Crystal  Symmetry  Case  Functional  Remark  Result
PdSi  Pnma  free-standing 0.97 nm diameter [100] nanowire, 28 atoms per repeat, as Pd14Si14, 300 K, current along the wire  r2SCAN  not checked against measurements; partly reconstructed from the ideal cut  conductance in the ballistic limit (Fermi energy shifted by -0.2 eV) 2.27 G₀; conductance in the ballistic limit (Fermi energy shifted by -0.1 eV) 3.44 G₀; conductance in the ballistic limit (Fermi energy shifted by +0.1 eV) 3.01 G₀; conductance in the ballistic limit (Fermi energy shifted by +0.2 eV) 3.49 G₀
OsAl  Pm-3m  free-standing [110] nanowire (d = 1.21 nm), periodic Al<sub>18</sub>Os<sub>18</sub> cell of 36 atoms, current parallel to the wire, at 300 K  RPBE on rescaled r2SCAN geometries  not checked against measurements; functionals differ widely on its moments  G<sub>ball</sub> 5.24 G₀; G<sub>ballistic</sub>/A 0.347 ×10¹⁵ S/m²; ballistic conductance per unit area relative to bulk 0.260; conductivity relative to bulk at the same constant relaxation time 0.0785; relative contribution of the majority spin channel to the total ballistic conductance 47 %
osmium monosilicide (OsSi)  Pm-3m  free-standing [100] nanowire (d = 1.52 nm), periodic Os<sub>21</sub>Si<sub>21</sub> cell of 42 atoms, current parallel to the wire, at 300 K  PBEsol on rescaled r2SCAN geometries  not checked against measurements  G<sub>ball</sub> 15.1 G₀; G<sub>ballistic</sub>/A 0.647 ×10¹⁵ S/m²; ballistic conductance per unit area relative to bulk 1.46; conductivity relative to bulk at the same constant relaxation time 0.633
TaSi2  P6222  free-standing 0.87 nm diameter [0001] nanowire, 27 atoms per repeat, as Ta9Si18, 300 K, current along the wire  r2SCAN  not checked against measurements; partly reconstructed from the ideal cut; magnetic here, unlike the bulk, perhaps spuriously  conductance in the ballistic limit (Fermi energy shifted by -0.2 eV) 1.80 G₀; conductance in the ballistic limit (Fermi energy shifted by -0.1 eV) 1.88 G₀; conductance in the ballistic limit (Fermi energy shifted by +0.1 eV) 1.27 G₀; conductance in the ballistic limit (Fermi energy shifted by +0.2 eV) 1.68 G₀
iridium monosilicide (IrSi)  Pnma  free-standing [010] nanowire (d = 1.33 nm), periodic Ir<sub>16</sub>Si<sub>16</sub> cell of 32 atoms, current parallel to the wire, at 300 K  r2SCAN  not checked against measurements  G<sub>ball</sub> 11.4 G₀; G<sub>ballistic</sub>/A 0.632 ×10¹⁵ S/m²; ballistic conductance per unit area relative to bulk 0.929; conductivity relative to bulk at the same constant relaxation time 0.601
Ni<sub>2</sub>Al<sub>3</sub>  P-3m1  free-standing [2-1-10] nanowire (d = 1.15 nm), periodic Al<sub>19</sub>Ni<sub>12</sub> cell of 31 atoms, current parallel to the wire, at 300 K  r2SCAN  not checked against measurements  conductance in the ballistic limit (Fermi energy shifted by -0.2 eV) 7.11 G₀; conductance in the ballistic limit (Fermi energy shifted by -0.1 eV) 6.19 G₀; conductance in the ballistic limit (Fermi energy shifted by +0.1 eV) 6.65 G₀; conductance in the ballistic limit (Fermi energy shifted by +0.2 eV) 6.51 G₀
Cu<sub>3</sub>Al  Pmmn  free-standing [010] nanowire (d = 0.6 nm), 12-atom periodic unit of composition Al<sub>3</sub>Cu<sub>9</sub>, a shorter than b, T = 300 K, axial transport  PBEsol on rescaled r2SCAN geometries  not checked against measurements; partly reconstructed from the ideal cut  conductance in the ballistic limit (Fermi energy shifted by -0.2 eV) 3.24 G₀; conductance in the ballistic limit (Fermi energy shifted by -0.1 eV) 4.42 G₀; conductance in the ballistic limit (Fermi energy shifted by +0.1 eV) 4.06 G₀; conductance in the ballistic limit (Fermi energy shifted by +0.2 eV) 4.96 G₀
Pt<sub>2</sub>Al<sub>3</sub>  P-3m1  free-standing [10-10] nanowire (d = 0.65 nm), periodic Al<sub>9</sub>Pt<sub>6</sub> cell of 15 atoms, current parallel to the wire, at 300 K  PBEsol on rescaled r2SCAN geometries  not checked against measurements; partly reconstructed from the ideal cut; very sensitive to the Fermi level  G<sub>ball</sub> 3.50 G₀; G<sub>ballistic</sub>/A 0.829 ×10¹⁵ S/m²; ballistic conductance per unit area relative to bulk 1.71; conductivity relative to bulk at the same constant relaxation time 0.889
Pd2Al3  P-3m1  free-standing 0.58 nm diameter [2-1-10] nanowire, 7 atoms per repeat, as Al4Pd3, 300 K, current along the wire  PBEsol on rescaled r2SCAN geometries  not checked against measurements  conductance in the ballistic limit (Fermi energy shifted by -0.2 eV) 2.65 G₀; conductance in the ballistic limit (Fermi energy shifted by -0.1 eV) 4.72 G₀; conductance in the ballistic limit (Fermi energy shifted by +0.1 eV) 3.46 G₀; conductance in the ballistic limit (Fermi energy shifted by +0.2 eV) 3.87 G₀
rhodium silicide (RhSi)  Pnma  free-standing [100] nanowire (d = 0.61 nm), periodic Rh<sub>6</sub>Si<sub>6</sub> cell of 12 atoms, current parallel to the wire, at 300 K  PBEsol + non-self-consistent spin-orbit coupling on rescaled r2SCAN geometries  not checked against measurements; functionals differ widely on its moments  G<sub>ball</sub> 2.23 G₀; G<sub>ballistic</sub>/A 0.588 ×10¹⁵ S/m²; ballistic conductance per unit area relative to bulk 4.98; conductivity relative to bulk at the same constant relaxation time 9.88
Nb  Im-3m  free-standing 1.54 nm diameter [110] nanowire, 48 atoms per repeat, 300 K, current along the wire  RPBE on rescaled r2SCAN geometries  not checked against measurements; functionals differ widely on its moments; its moments gain little, and may vanish with more k-points  G<sub>ball</sub> 13.8 G₀; G<sub>ballistic</sub>/A 0.563 ×10¹⁵ S/m²; ballistic conductance per unit area relative to bulk 0.307; conductivity relative to bulk at the same constant relaxation time 0.0984
Al<sub>3</sub>Hf  I4/mmm  free-standing [110] nanowire (d = 0.97 nm), D0₂₂ structure, 24 atoms per repeat, Al<sub>18</sub>Hf<sub>6</sub>, 300 K, current along the wire axis  r2SCAN  not checked against measurements  conductance in the ballistic limit (Fermi energy shifted by -0.2 eV) 2.57 G₀; conductance in the ballistic limit (Fermi energy shifted by -0.1 eV) 4.00 G₀; conductance in the ballistic limit (Fermi energy shifted by +0.1 eV) 4.94 G₀; conductance in the ballistic limit (Fermi energy shifted by +0.2 eV) 4.23 G₀